Simulation summary

A gold substitutional on silver in tetragonal Al<sub>2</sub>CuAg (P4mm) (1/8 substitution) was studied in PBEsol, where its electronic DOS in a window of about ±0.4 eV centered on the Fermi energy equals 0.394 states/eV per atom.
A neutral calcium-on-mercury antisite in orthorhombic HgCa (Cmmm) (biaxially strained by +1% in the (110) plane, cell of 32 atoms) was studied in PBEsol, where its electronic DOS in a window of about ±0.4 eV centered on the Fermi energy equals 0.625 states/eV per atom.
Within r²SCAN+D3(BJ), a neutral As interstitial in lautite (CuAsS) (Pnma) (24-atom cell) is found to have an electronic DOS in a window of about ±0.4 eV centered on the Fermi energy of 0.132 states/eV per atom.
Within RPBE, A15 V<sub>3</sub>Ge (Pm-3n) (remark: doubtful: the average over energy may be far from the value at the Fermi level itself, and can even change the other way) is found to have an electronic DOS in a window of about ±0.4 eV centered on the Fermi energy of 1.120 states/eV per atom.
Within LDA, trigonal Ti<sub>3</sub>LiS<sub>6</sub> (P-3m1) is found to have an electronic DOS in a window of about ±0.4 eV centered on the Fermi energy of 0.358 states/eV per atom.
hexagonal Co<sub>6</sub>LiP<sub>4</sub> (P-6m2) was studied in PBEsol, where its electronic DOS in a window of about ±0.4 eV centered on the Fermi energy equals 0.569 states/eV per atom.
A bismuth substitutional on molybdenum in hexagonal VMoS<sub>4</sub> (P-6m2) (1/4 substitution) was studied in PBE+D3(BJ), where its electronic DOS in a window of about ±0.4 eV centered on the Fermi energy equals 0.483 states/eV per atom, its spin polarisation near the Fermi level equals -18.02 %, its net spin magnetic moment per cell equals 2.601 μ_B and its maximum atom-resolved spin moment equals 0.678 μ_B.
A neutral carbon vacancy defect in rhombohedral CrTiCN (R3m) (simulation box of 28 atoms) was studied in r2SCAN (remark: not the ground state), where its electronic DOS in a window of about ±0.4 eV centered on the Fermi energy equals 0.349 states/eV per atom, its spin polarisation near the Fermi level equals 24.47 %, its net spin magnetic moment per cell equals 16.49 μ_B and its maximum atom-resolved spin moment equals 2.480 μ_B.
Within r2SCAN, a neutral Si vacancy (next to 1 Ge and 3 Si) in Sn6Ge3Si5 (P1) (28-atom cell) is found to have an electronic DOS in a window of about ±0.4 eV centered on the Fermi energy of 0.225 states/eV per atom.
Within rSCAN, gallium on a lattice site in face-centered cubic Mg (1/27 substitution) is found to have an electronic DOS in a window of about ±0.4 eV centered on the Fermi energy of 0.413 states/eV per atom.
tetragonal NbTiO<sub>4</sub> (P-42<sub>1</sub>m) was studied in RPBE (remark: doubtful), where its electronic DOS in a window of about ±0.4 eV centered on the Fermi energy equals 0.471 states/eV per atom and its spin polarisation near the Fermi level equals 48.72 %.
A neutral germanium vacancy defect (site 4 of 7) in trigonal PbGe<sub>7</sub> (P3m1) (simulation box of 32 atoms) was studied in PBEsol, where its electronic DOS in a window of about ±0.4 eV centered on the Fermi energy equals 0.244 states/eV per atom.